Sb substituting for Ge (next to 4 Ge) in Ge3Si (space group R3m) (1 in 21) was studied in SevenNet-l3i5 (machine-learned potential), where its substitutional energy equals 0.52 eV.

Within SevenNet-0 (machine-learned potential), an In dopant on a Si site in Mg2GeSiO6 (space group R3) (1-in-4 replacement) is found to have a substitutional energy of 5.20 eV.

Within PBE, an Ag dopant on a Zn site in ZnCdSSe (space group R3m) (1-in-7 replacement) is found to have a substitutional energy of 1.68 eV.

Within PBE, a Cd dopant on an In site in InTlP2 (space group Cm) (-2% biaxial strain in the (11-20) plane (cubic {110}), 1 in 9 substituted) is found to have a substitutional energy of 0.84 eV.